First-principles data

Cu diffusion via vacancies in zirconium mononitride (ZrN) (Fm3̄m, no. 225) (on the Zr sublattice, in a pair with one Zr vacancy) was studied in r2SCAN (remark: this method missed its lab check), where its extrinsic diffusion activation energy (fixed vacancy concentration) equals 2.88 eV.
Ru migration by the vacancy mechanism in WC (P-6m2) (on C's site, paired with a vacancy of C) was studied in r2SCAN (remark: this method missed its lab check; an upper bound), where its extrinsic diffusion activation energy (fixed vacancy concentration) equals 2.60 eV.
Within r2SCAN, Co migration by the vacancy mechanism in NbN (P-6m2) (on N's site, paired with a vacancy of N) (remark: this method missed its lab check; a lower path may be missing) is found to have an extrinsic diffusion activation energy (fixed vacancy concentration) of 2.10 eV.
Within r2SCAN, Co diffusion via vacancies in AlTi₂N (P6₃/mmc, no. 194) (on the Al sublattice, in a pair with one Al vacancy) (remark: this method missed its lab check) is found to have an extrinsic diffusion activation energy (fixed vacancy concentration) of 0.85 eV.
Within r2SCAN, Ge diffusion via vacancies in nickel monoaluminide (NiAl) (Pm3̄m, no. 221) (on the Al sublattice, in a pair with one Al vacancy) (remark: this method missed its lab check; an upper bound) is found to have an extrinsic diffusion activation energy (fixed vacancy concentration) of 1.86 eV.
Within r2SCAN, Li diffusion via vacancies in pentatitanium trisilicide (Ti₅Si₃) (P6₃/mcm, no. 193) (on the Ti sublattice, in a pair with one Ti vacancy) (remark: this method missed its lab check) is found to have an extrinsic diffusion activation energy (fixed vacancy concentration) of 2.48 eV.
Co diffusion via vacancies in titanium disilicide (TiSi₂) (Fddd, no. 70) (on the Ti sublattice, in a pair with one Ti vacancy, cell setting with a < b < c) was studied in PBEsol on r2SCAN geometries (remark: the same calculation in r2SCAN missed its lab check; a structure wasn't relaxed in its final electronic state; an upper bound), where its extrinsic diffusion activation energy (fixed vacancy concentration) equals 3.79 eV.
Within optB86b-vdW on r2SCAN geometries, Au migration by the vacancy mechanism in TiAl3 (I4/mmm) (on Al's site, paired with a vacancy of Al) (remark: the same calculation in r2SCAN missed its lab check) is found to have an extrinsic diffusion activation energy (fixed vacancy concentration) of 0.89 eV.
Ru diffusion via vacancies in scandium trialuminide (Al₃Sc) (Pm3̄m, no. 221) (on the Al sublattice, in a pair with one Al vacancy) was studied in r2SCAN (remark: this method missed its lab check), where its extrinsic diffusion activation energy (fixed vacancy concentration) equals 2.05 eV.
Ru diffusion via vacancies in hafnium diboride (HfB₂) (P6/mmm, no. 191) (on the Hf sublattice, in a pair with one Hf vacancy) was studied in RPBE on r2SCAN geometries (remark: the same calculation in r2SCAN missed its lab check; may not be converged with the cell's size; a lower path may be missing), where its extrinsic diffusion activation energy (fixed vacancy concentration) equals 4.63 eV.
Cu diffusion via vacancies in titanium mononitride (TiN) (Fm3̄m, no. 225) (on the N sublattice, in a pair with one N vacancy) was studied in RPBE on r2SCAN geometries (remark: the same calculation in r2SCAN missed its lab check), where its extrinsic diffusion activation energy (fixed vacancy concentration) equals 2.53 eV.
Within RPBE on r2SCAN geometries, Al diffusion via vacancies in tantalum heminitride (Ta₂N) (P3̄1m, no. 162) (on the Ta sublattice, in a pair with one Ta vacancy) (remark: the same calculation in r2SCAN missed its lab check) is found to have an extrinsic diffusion activation energy (fixed vacancy concentration) of 3.18 eV.
Within PBEsol on r2SCAN geometries, Mg diffusion via vacancies in copper dialuminide (CuAl₂) (I4/mcm, no. 140) (on the Al sublattice, in a pair with one Al vacancy) (remark: the same calculation in r2SCAN missed its lab check; an upper bound) is found to have an extrinsic diffusion activation energy (fixed vacancy concentration) of 0.48 eV.
Within PBEsol on r2SCAN geometries, Mo diffusion via vacancies in niobium subnitride (Nb₂N) (P3̄1m, no. 162) (on the Nb sublattice, in a pair with one Nb vacancy) (remark: the same calculation in r2SCAN missed its lab check; a lower path may be missing) is found to have an extrinsic diffusion activation energy (fixed vacancy concentration) of 3.19 eV.
Si diffusion via vacancies in vanadium aluminium carbide (V₂AlC) (P6₃/mmc, no. 194) (on the Al sublattice, in a pair with one Al vacancy) was studied in r2SCAN (remark: this method missed its lab check), where its extrinsic diffusion activation energy (fixed vacancy concentration) equals 0.68 eV.
Na diffusion via vacancies in moly disilicide (MoSi₂) (I4/mmm, no. 139) (on the Si sublattice, in a pair with one Si vacancy) was studied in optB86b-vdW on r2SCAN geometries (remark: the same calculation in r2SCAN missed its lab check; may not be converged with the cell's size), where its extrinsic diffusion activation energy (fixed vacancy concentration) equals 0.98 eV.